With DFT-HSE06, we obtain for InZnF5 in C2/c, no. 15 a volume of 14 Å³ per atom.